- MgTeMoO₆ (space group P2₁2₁2, orthorhombic), +1% biaxial strain in the (001) plane: r²SCAN+rVV10 E_strained − E_unstrained 1.583 meV per atom, half-trace of the in-plane stress tensor (compression negative) 2.254 GPa
- HfMoSe₄ (space group Cm, monoclinic): rVV10 electronic density of states near the Fermi level (within about 0.2 eV) 0.597 states/eV per atom